gaseous InMe2(SMe), name: (methanethiolato)dimethylindium
functional: binary-encounter-Bethe (BEB) theory on Hartree-Fock orbitals with an ωB97M-V threshold
remark: this method missed its lab check
peak total electron-impact ionization cross section: 16.9 Å²

InP (F-43m) with Cl on 3.12% of the P sites (6.1×10²⁰ cm⁻³), periodic array of neutral dopants, at the undoped r2SCAN+rVV10 lattice, site symmetry m, no spin-orbit coupling
functional: LAK on r²SCAN geometries
remark: not checked against measurements; the host is distorted throughout the cell
dopant scattering potential for electrons (rms matrix element times cell volume, between states 0.93 Å⁻¹ apart and 0.90 eV from the band edge): 70 eV Å³

(OH + H)/Si(100)-(2×1) at one pair per dimer with all OH along the same edge of the row, reaction O-H* + O-Ta(NMe2)4* → (O)2Ta(NMe2)3* + HNMe2 (later ligand exchange; following O-H* + Ta(NMe2)5 → O-Ta(NMe2)4* + HNMe2; the grafted Ta is bonded to one O of the surface), A$_{cell}$ = 1.18 nm²
functional: rev-vdW-DF2//r²SCAN+rVV10
remark: not checked against measurements; may be largely strain
reaction energy (to the separated products): 0.00 eV
reaction energy (to the adsorbed products, before desorption): -0.47 eV
desorption energy of the gaseous product: 0.47 eV

amorphous Ga-Zn oxide (Ga:Zn = 2:1), Ga atom (bonded to 4 O; 2.94 Å from the defect) at an O vacancy (charge 0; the missing O was bonded to 2 Ga and 1 Zn; nearest metals Ga at 1.5 Å, Ga at 1.5 Å, Zn at 2.3 Å, Ga at 2.9 Å and Ga at 3.3 Å)
functional: r²SCAN
remark: such values missed their lab check; a learned potential made the glass; the sign means little, as η is near 1
quadrupole coupling C_Q of ⁷¹Ga: -17.7 MHz
field-gradient asymmetry η: 0.99